Calculated properties

Crystal  Symmetry  Method  Result
Cs₂YCu₃F₁₂  C2/m, #12  r²SCAN  nearest-neighbour bond length d(Cu–F) 1.90 Å; nearest-neighbour bond length d(Y–F) 2.13 Å; nearest-neighbour bond length d(Cs–F) 3.01 Å
NaLiRuO₃  C2/m, #12  r²SCAN  nearest-neighbour bond length d(Ru–O) 1.96 Å; nearest-neighbour bond length d(Li–O) 2.06 Å; nearest-neighbour bond length d(Na–O) 2.31 Å
Pt₃AuZn₆  P2₁/m, #11  r²SCAN  nearest-neighbour bond length d(Pt–Zn) 2.61 Å; dNN(Zn–Zn) 2.64 Å; nearest-neighbour bond length d(Au–Zn) 2.65 Å
KAgPuBr₆  P3̄1c, #163  r²SCAN+U  nearest-neighbour bond length d(Pu–Br) 2.78 Å; nearest-neighbour bond length d(Ag–Br) 2.88 Å; nearest-neighbour bond length d(K–Br) 3.28 Å
Ta₂NbZn  P2₁/m, #11  r²SCAN  nearest-neighbour bond length d(Ta–Zn) 2.70 Å; nearest-neighbour bond length d(Nb–Zn) 2.78 Å; dNN(Ta–Ta) 2.81 Å
NbV4Mo3  Pmmm  r²SCAN  nearest-neighbour bond length d(V–Mo) 2.61 Å; nearest-neighbour bond length d(Nb–V) 2.66 Å
Ca₇Pt₄Sn₁₃  P4/m, #83  r²SCAN  nearest-neighbour bond length d(Pt–Sn) 2.65 Å; dNN(Sn–Sn) 2.82 Å; nearest-neighbour bond length d(Ca–Sn) 3.21 Å
Nb₃Rh₂In₃  P6̄2m, #189  r²SCAN  nearest-neighbour bond length d(Nb–Rh) 2.74 Å; nearest-neighbour bond length d(Rh–In) 2.93 Å
HgGa₂SnCl₈  R3̄m, #166  r²SCAN+rVV10  nearest-neighbour bond length d(Ga–Cl) 2.15 Å; nearest-neighbour bond length d(Sn–Cl) 2.93 Å; nearest-neighbour bond length d(Hg–Cl) 3.34 Å
Ca₃Zn₉Ga₂  Immm, #71  r²SCAN  dNN(Zn–Zn) 2.56 Å; nearest-neighbour bond length d(Zn–Ga) 2.58 Å; nearest-neighbour bond length d(Ca–Zn) 3.05 Å
YIrCu₄  F4̄3m, #216  r²SCAN  dNN(Cu–Cu) 2.44 Å; nearest-neighbour bond length d(Ir–Cu) 2.88 Å; nearest-neighbour bond length d(Y–Cu) 2.89 Å
Mo2IrB2  Pnnm  r²SCAN  dNN(B–B) 1.86 Å; nearest-neighbour bond length d(Ir–B) 2.15 Å; nearest-neighbour bond length d(Mo–B) 2.32 Å
Tl2PaCl6  P21/c  r²SCAN+rVV10  nearest-neighbour bond length d(Pa–Cl) 2.64 Å; nearest-neighbour bond length d(Tl–Cl) 3.21 Å
ThCr2Si2-type SrPd₂Sb₂  I4/mmm, #139  r²SCAN  nearest-neighbour bond length d(Pd–Sb) 2.67 Å; nearest-neighbour bond length d(Sr–Sb) 3.60 Å
SrFePtO₆  P312, #149  r²SCAN  nearest-neighbour bond length d(Fe–O) 1.84 Å; nearest-neighbour bond length d(Pt–O) 1.96 Å; nearest-neighbour bond length d(Sr–O) 2.51 Å
CoIn₂Se₄  I4̄, #82  r²SCAN+rVV10  nearest-neighbour bond length d(Co–Se) 2.41 Å; nearest-neighbour bond length d(In–Se) 2.60 Å
Sr₂SnBi₂  Immm, #71  r²SCAN+rVV10  dNN(Bi–Bi) 3.19 Å; nearest-neighbour bond length d(Sn–Bi) 3.22 Å; nearest-neighbour bond length d(Sr–Bi) 3.51 Å
Na₂MgSiSe₄  I4̄, #82  r²SCAN+rVV10  nearest-neighbour bond length d(Si–Se) 2.28 Å; nearest-neighbour bond length d(Mg–Se) 2.55 Å; nearest-neighbour bond length d(Na–Se) 2.80 Å
MgCu₆Si₂  P4/mmm, #123  r²SCAN  dNN(Si–Si) 2.30 Å; nearest-neighbour bond length d(Cu–Si) 2.31 Å; dNN(Cu–Cu) 2.49 Å; nearest-neighbour bond length d(Mg–Si) 3.03 Å
Zn₂Te₃O₇(TeO₃)  Pnma, #62  r²SCAN  nearest-neighbour bond length d(Te–O) 1.88 Å; nearest-neighbour bond length d(Zn–O) 2.04 Å
LiPt₂CdGa₂  P3̄m1, #164  r²SCAN  nearest-neighbour bond length d(Pt–Ga) 2.54 Å; nearest-neighbour bond length d(Li–Ga) 2.74 Å; nearest-neighbour bond length d(Pt–Cd) 2.87 Å
EuCu₉Sn₄  I4/mcm, #140  r²SCAN  dNN(Cu–Cu) 2.52 Å; nearest-neighbour bond length d(Cu–Sn) 2.58 Å; nearest-neighbour bond length d(Eu–Sn) 3.49 Å
Y₆RhP₂Se₃  C2/m, #12  r²SCAN  nearest-neighbour bond length d(Y–Rh) 2.76 Å; nearest-neighbour bond length d(Y–P) 2.78 Å; nearest-neighbour bond length d(Y–Se) 2.93 Å
Y₆PtTe₃Se₂  C2/m, #12  r²SCAN+rVV10  nearest-neighbour bond length d(Y–Pt) 2.78 Å; nearest-neighbour bond length d(Y–Se) 2.87 Å; nearest-neighbour bond length d(Y–Te) 3.07 Å